r²SCAN predicts that Hf6O (R-3, rhombohedral) has a G of 78 GPa and a Young's modulus of 197 GPa.

r²SCAN predicts that Y2Co3Ga9 (Cmcm, orthorhombic) has a G of 76 GPa and a Young's modulus of 188 GPa.